formula & space group & case & method & remark & result \\
\hline
CdZnS2 & P-4m2 & +0.8% biaxial strain in the (110) plane & GGA-PBEsol & without LO-TO splitting & top optical phonon 313 cm-1 \\
tetragonal Cl$_2$CrF$_4$La & #139 & spins alternating (101) planes & GGA-PBEsol & - & largest spin moment on one atom 2.469 μB; energy relative to the ferromagnetic start -3.05 meV per Cr atom \\
monoclinic Sn & #12 & - & GGA-PBEsol & - & density of states within about 0.2 eV of the Fermi level 0.030 states/eV per atom \\
tetragonal Nb$_8$Ta & #139 & - & GGA-PBEsol & - & density of states within about 0.2 eV of the Fermi level 1.462 states/eV per atom \\
cubic CrCu$_3$Te$_4$ & #215 & - & GGA-PBEsol & - & energy of formation 0.0 eV/atom \\
monoclinic As$_2$La$_4$SSe$_2$ & #12 & -2% uniaxial strain along [010] & CHGNet 0.3.0 (machine-learned potential) & - & energy relative to the unstrained cell 1.827 meV/atom; uniaxial stress, positive in tension -0.940 GPa \\
trigonal Au$_2$CaSi$_2$Sr & #164 & - & GGA-PBEsol & - & density of states within about 0.2 eV of the Fermi level 0.676 states/eV per atom \\
ilmenite NiO$_3$Ti & #148 & at 4 GPa & r2SCANh & - & calculated band gap 3.4 eV \\